Calculated properties

## SnBiGaSe4, sheet
DFT-PBE results
calculated band gap: 0.34 eV